a collision-limit estimate on ωB97M(2)//PBE0-D3(BJ) with Lindemann falloff run on gas-phase reaction PtCl2 → PtCl + Cl (remark: not checked against measurements; spin-orbit coupling is treated only roughly; the program warned about an electronic state) finished: log10 of an upper bound on the rate constant in s⁻¹ at 300 °C, in 100 Pa of N2 = -19.6
ωB97M-V/SMD//B3LYP-D4 run on Si–N bond-breaking reaction of Si(NH2)2F-NHSiH3 (a cluster representing silicon nitride) with HF and acetic acid in water, with 3 extra water molecules treated explicitly, 1 mol L⁻¹ preassembled etchant, via an associative pathway (remark: this method missed its lab check) finished: Gibbs free energy of TS5 (H transfer) relative to the separated reactants at 25 °C = -82.2 kJ mol⁻¹, free-energy difference at 25 °C (fifth intermediate, an adduct, minus separated reactants) = -101.5 kJ mol⁻¹, ΔG(isolated reactants → TS6) at 25 °C with the Si-N bond breaking in TS6 = -78.2 kJ mol⁻¹, free energy of the product complex with respect to the isolated reactants at 25 °C = -94.9 kJ mol⁻¹
CCSD(T)//PBE0-D3(BJ) run on gas-phase reaction SiCl3N(C(CH3)(NCH3))(CH3) → SiCl3NHCH3 + CH3NCCH2 (remark: not checked against measurements) finished: ΔH_298K of reaction = 154.3 kJ mol⁻¹
r2SCAN+rVV10 run on amorphous Al2O3 with 7.2 OH per nm², carrying the product of Ru(dmbd)(CO)3 → Ru(dmbd)(CO)2* + CO, reaction Ru(dmbd)(CO)2* + H2 → Ru(dmbd)(CO)(H2)* + CO (with the co-reactant's H-H bond parted), 1.11 nm² cell (remark: one patch of a glass that a learned potential made; the slab has a lower form) finished: newly formed Ru-H bond length in the product = 1.57 angstrom
harmonic transition-state theory on rev-vdW-DF2 run on Langmuir–Hinshelwood step SiI* + H* → HI* + Si* on Si-terminated Mo5Si3(110) (remark: this method missed its lab check on barriers) finished: log10 k_fwd (s⁻¹ per site, unit coverages) at 200 °C = -5.8, log10 k_fwd (s⁻¹ per site, unit coverages) at 300 °C = -2.4, log10 k_fwd (s⁻¹ per site, unit coverages) at 400 °C = 0.0, log10 of the reverse reaction rate per site in s⁻¹ at unit coverages and 300 °C = 11.0
ωB97M-V//ωB97X-D3(BJ) run on gas-phase dissociative ionization e⁻ + TaF5(NCMe) → TaF4(NCMe) + F⁺ + 2 e⁻, NCMe: acetonitrile (remark: not checked against measurements) finished: thermodynamic threshold energy at 0 K = 23.63 eV
RPBE-D3(0) on r2SCAN+rVV10 geometries run on pristine free-standing h-BN monolayer with one Ar atom on its surface (remark: r2SCAN+rVV10 missed its lab check on the few such cases measured; bonds of the sheet break open; partly strain, at r2SCAN+rVV10's lattice constant) finished: E_TS − E_sheet − E_gas for permeation = 12.70 eV, E_a for membrane permeation (from the physisorbed state) = 12.78 eV
HSE06-D3//r2SCAN+rVV10 run on GaMe3 adsorbed on bare GaAs(110), coverage 0.74 per nm², reacted: split into GaC2H6 (on As) and CH3 (on Ga), 1 Ga-C bond opened (remark: the same calculation in r2SCAN+rVV10 missed its lab check; other products may be lower) finished: energy of reactive adsorption from the gas phase, negative for exothermic adsorption = -1.63 eV
ωB97M-V/SMD//B3LYP-D4 with 12 explicit outer waters run on the aqueous equilibrium [Pd(OH)5(H2O)]⁻ ⇌ [Pd(OH)6]²⁻ + H⁺ (remark: this method missed its lab check; the method's mean absolute error on like measurements is 1.6 log units) finished: −log K_a at 25 °C = 7.5, standard reaction free energy ΔG° at 25 °C = 42.9 kJ mol⁻¹
harmonic transition-state theory on r2SCAN+rVV10//rev-vdW-DF2 run on dissociation of adsorbed CH3CH2CHC into adsorbed CH3CHCHC and H on the Al/Ni-terminated NiAl(110) surface (remark: the same calculation in rev-vdW-DF2 missed its lab check on barriers) finished: log10 k_f(200 °C) in s⁻¹ = 3.0, log10 k_f(300 °C) in s⁻¹ = 4.6, log10 k_f(400 °C) in s⁻¹ = 5.8, log10 of the reverse reaction rate per site in s⁻¹ at unit coverages and 300 °C = 5.8
r2SCAN+rVV10//rev-vdW-DF2 run on dissociation of adsorbed H2O into adsorbed OH and H on the Al/Co-terminated CoAl(110) surface (remark: not checked against measurements; the slab's lower magnetic state isn't used) finished: Δ_rE for separately adsorbed species = -1.45 eV
DD-PBE0 on HSE06 geometries run on monoclinic hafnium dioxide (space group No. 14), cobalt substitutional on hafnium, -1 charge state, S = 2, near-C1 symmetry finished: sum of Co atomic spin populations = 3.17 electrons, sum of Hf atomic spin populations = 0.02 electrons, sum of O atomic spin populations = 0.81 electrons